Calculated properties

Task: estimate the HSE06-D3(BJ)//r²SCAN+rVV10 with a CCSD(T) cluster correction result for the etch step (*O)3SiF + HF(g) + NH3(g) → (*O)2SiF2 + *OH + NH3(g) (HF breaking the Si-O back bond, with NH3 as the proton's relay) on α-cristobalite SiO2(101) with 4.9 NH2 per nm² (1.63 nm² cell) (remark: r2SCAN+rVV10 missed its lab check on barriers; a better way to the gas may need less; the surface is metastable, as it has a lower form).
Answer: overall barrier (largest rise from any state to a later one, desorption included) 1.17 eV

Task: estimate the r²SCAN+rVV10 result for the etch step *RuCl3 + *Cl → RuCl4(g) (the Ru is an adatom, and takes Cl from the terrace) on Ru(10-10) with 6.5 Cl per nm² on its terrace (0.92 nm² cell) (remark: not checked against measurements; a structure isn't fully relaxed; r2SCAN+rVV10's magnetism here may be an artefact; the open-shell product is less sure).
Answer: overall barrier (largest rise from any state to a later one, desorption included) 5.77 eV

Q: What does ωB97M-V//r²SCAN+rVV10 give for the ligand transfer F* + Sn(acac)2 → acac* + SnF(acac), which hands acac to the added Hf atom (originally bonded to 6 F) on (100) HfF4 with one additional HfF4 unit (lateral cell area of 1.52 nm²) (remark: r2SCAN+rVV10 missed its lab check on barriers; a lower path may exist; a more strongly bound state lies off this path)?
A: The overall barrier (largest rise from any state to a later one, desorption included) is 1.54 eV.

Q: What does rev-vdW-DF2//r²SCAN+rVV10 give for the etch step (*Ge)(*GeH)2Ge• + CF3I(g) → (*Ge)(*GeH)2GeI + CF3(g) (the dangling bond taking I from CF3I) on Ge(110) surface with each topmost Ge atom bonded to one H atom (periodic slab with a lateral area of 1.36 nm²) (remark: r2SCAN+rVV10 missed its lab check on barriers; no saddle was found; semilocal DFT tends to lower or remove radicals' barriers; the barrier from the intact adsorbed state is unknown)?
A: The overall barrier (largest rise from any state to a later one, desorption included) is 0.20 eV.